Calculated properties

At the SOGGA level, rhombohedral Pt2NiGe4 (R-3m) shows an electronic DOS in a window of about ±0.2 eV centered on the Fermi energy of 0.374 states/eV per atom.
At the DFT (PBEsol) level, tetragonal Ti2TaMn(110) surface (P4/mmm) (film thickness 4.2 Å) shows an electronic DOS in a window of about ±0.2 eV centered on the Fermi energy of 1.307 states/eV per atom.